First-principles data

[r2SCAN on HSE06 geometries] baddeleyite-type hafnia, N_O-Si_Hf associate, charge 0, spin 1/2, on the O site with 4 Hf at a mean 2.20 Å, about C1 symmetry, nucleus: O with 3 Hf at 2.04 to 2.12 Å, 3.16 Å from the atom with the most spin (remark: this charge is never the stable one; in a test radical the isotropic part was over 25% off the all-electron value): a_iso(¹⁷O) = -3.64 MHz, anisotropic part b of the ¹⁷O hyperfine interaction (A∥ = a_iso + 2b) = -2.62 MHz
[PBEsol on HSE06 geometries] α-quartz silica (P3₂21, no. 154), Mg_Si-v_O associate, charge -1, spin 1/2, about C1 symmetry, nucleus: O with 1 Si at 1.56 Å and 1 Mg at 1.84 Å, 3.38 Å from the atom with the most spin: a_iso(¹⁷O) = -13.4 MHz, anisotropic part b of the ¹⁷O hyperfine interaction (A∥ = a_iso + 2b) = -3.50 MHz, e²qQ/h for ¹⁷O = -2.38 MHz, spin density integrated over the atom's Voronoi cell = 0.026 electrons
[PBEsol on HSE06 geometries] corundum (aluminum oxide), Cl_O-v_Al associate, charge +1, spin 1/2, about C1 symmetry, nucleus: O with 3 Al at 1.78 to 1.87 Å, 4.3 Å from the atom with the most spin (remark: the ground state is unsure): a_iso(¹⁷O) = -7.32 MHz, anisotropic part b of the ¹⁷O hyperfine interaction (A∥ = a_iso + 2b) = -12.0 MHz, e²qQ/h for ¹⁷O = 2.68 MHz, spin density integrated over the atom's Voronoi cell = 0.075 electrons